According to PBE0, GeSi3 (R3m, No. 160) (-0.8% biaxial strain parallel to (0001)) has a calculated band gap of 1.69 eV. According to LDA, Zn2Cu2La (I4/mmm, No. 139) (ε_biax = +3% in the (110) plane, all other strains zero) has a calculated band gap of 0.00 eV. According to HSE06, chalcopyrite ZnGeSb2 has a calculated band gap of 0.48 eV. At the Hartree-Fock level, Sr2OBrI (C2/m, No. 12) shows a calculated band gap of 11.10 eV. At the HSE06 level, VMnF6 (R-3, No. 148) (remark: doubtful: it relaxed to a cell whose proportions differ from the given one's by over 8%) shows a calculated band gap of 2.76 eV. At the HISS level, CuPtRhTa (F-43m, No. 216) shows a calculated band gap of 0.00 eV. According to HSEsol+SOC, GaZn2AgBa (Imm2, No. 44) (at p = 2 GPa) has a calculated band gap of 0.00 eV. At the HSE06 level, MgZnHg2O4 (P-1) shows a calculated band gap of 2.75 eV.